* SnIn₂Te₄ (space group P4̄2m, tetragonal): r2SCAN+rVV10 nearest-neighbour In–Te distance 2.82 Å, nearest-neighbour Sn–Te distance 3.07 Å
* In₄MgSr (space group Immm, orthorhombic): r2SCAN minimum In–In interatomic distance 2.94 Å, nearest-neighbour Mg–In distance 3.15 Å, nearest-neighbour Sr–In distance 3.43 Å
* GaZnCo₂ (space group I4/mmm, tetragonal): r2SCAN nearest-neighbour Co–Ga distance 2.48 Å, nearest-neighbour Co–Zn distance 2.48 Å
* PdCa₂As (space group P2₁/m, monoclinic): r2SCAN nearest-neighbour Pd–As distance 2.63 Å, nearest-neighbour Ca–Pd distance 2.97 Å
* MoTaB (space group Cmcm, orthorhombic): r2SCAN minimum B–B interatomic distance 1.89 Å, nearest-neighbour Ta–B distance 2.39 Å, nearest-neighbour Mo–B distance 2.48 Å
* CuGe2Te4 (space group P-42m): r2SCAN+rVV10 nearest-neighbour Cu–Te distance 2.54 Å, nearest-neighbour Ge–Te distance 2.69 Å
* TaRhPdPt (space group I-4m2): r2SCAN nearest-neighbour Rh–Pd distance 2.77 Å, nearest-neighbour Ta–Pt distance 2.77 Å, nearest-neighbour Ta–Rh distance 2.77 Å
* Cd₇H₂P₄O₂₂Se₂ (space group P2₁/c, monoclinic): r2SCAN nearest-neighbour H–O distance 1.00 Å, nearest-neighbour P–O distance 1.52 Å, nearest-neighbour Se–O distance 1.69 Å, nearest-neighbour Cd–O distance 2.17 Å
* RhCaGe (space group P4/nmm, tetragonal): r2SCAN nearest-neighbour Rh–Ge distance 2.50 Å, nearest-neighbour Ca–Rh distance 3.06 Å
* Laves phase U2Fe3Ge (space group P63/mmc): r2SCAN minimum Fe–Fe interatomic distance 2.52 Å, nearest-neighbour Fe–Ge distance 2.54 Å, minimum U–U interatomic distance 2.68 Å
* In₄IrS (space group Imma, orthorhombic): r2SCAN nearest-neighbour Ir–In distance 2.69 Å, nearest-neighbour In–S distance 2.70 Å
* C₆H₁₂N₆O₉Pb (space group P1̄, triclinic): r2SCAN+rVV10 nearest-neighbour N–H distance 1.01 Å, nearest-neighbour C–H distance 1.09 Å, nearest-neighbour O–N distance 1.24 Å, nearest-neighbour C–O distance 1.25 Å, nearest-neighbour C–N distance 1.32 Å, nearest-neighbour Pb–O distance 2.49 Å
* Cu₃AsS₃ (space group C2/c, monoclinic): r2SCAN nearest-neighbour Cu–S distance 2.23 Å, nearest-neighbour As–S distance 2.29 Å
* Tl2Ni2O5 (space group P4/mmm): r2SCAN+U nearest-neighbour Ni–O distance 1.93 Å, nearest-neighbour Tl–O distance 2.38 Å
* AlFe₃ (space group I4/mmm, tetragonal): r2SCAN nearest-neighbour Fe–Al distance 2.51 Å, minimum Fe–Fe interatomic distance 2.52 Å
* MnCu₂BaBr₈ (space group C2/m, monoclinic): r2SCAN+U+rVV10 nearest-neighbour Cu–Br distance 2.33 Å, nearest-neighbour Mn–Br distance 2.58 Å, nearest-neighbour Ba–Br distance 3.22 Å
* Ag2Sn2Te3 (space group P21/c): r2SCAN+rVV10 nearest-neighbour Ag–Te distance 2.77 Å, nearest-neighbour Sn–Te distance 3.02 Å
* Rb2Ag2PaTe4 (space group C2/m): r2SCAN+rVV10 nearest-neighbour Ag–Te distance 2.83 Å, nearest-neighbour Pa–Te distance 3.09 Å, nearest-neighbour Rb–Te distance 3.61 Å
* USc₂Tl₃Te₆ (space group C2/m, monoclinic): r2SCAN+rVV10 nearest-neighbour Sc–Te distance 2.95 Å, nearest-neighbour U–Te distance 3.12 Å, nearest-neighbour Tl–Te distance 3.35 Å
* Rb₃AsO₃ (space group P2₁3, cubic): r2SCAN nearest-neighbour As–O distance 1.77 Å, nearest-neighbour Rb–O distance 2.78 Å
* Ag₁₀Ge₃S₁₁ (space group P1̄, triclinic): r2SCAN nearest-neighbour Ge–S distance 2.18 Å, nearest-neighbour Ag–S distance 2.41 Å
* C₁₀H₁₅N₅O₄ (space group P2₁, monoclinic): r2SCAN+rVV10 nearest-neighbour H–O distance 0.98 Å, nearest-neighbour H–N distance 1.02 Å, nearest-neighbour C–H distance 1.08 Å, nearest-neighbour C–N distance 1.32 Å, nearest-neighbour C–O distance 1.41 Å
* Ga₃Zn₂Sr₂ (space group C2/m, monoclinic): r2SCAN minimum Ga–Ga interatomic distance 2.54 Å, nearest-neighbour Zn–Ga distance 2.54 Å, nearest-neighbour Sr–Ga distance 3.26 Å
* GaW₃ (space group Pm3̄n, cubic): r2SCAN minimum W–W interatomic distance 2.48 Å, nearest-neighbour W–Ga distance 2.78 Å